Computed values

When a hydrogen–aluminum defect pair (H$_{i}$–Al$_{Si}$) in beta-trisilicon tetranitride is calculated with PBE0, the (2-/0) CTL above the VBM is 4.40 eV.